AlHfSr<sub>2</sub>O<sub>6</sub> in Fm-3m
functional: OFR2
heat of formation: -3.1 eV per atom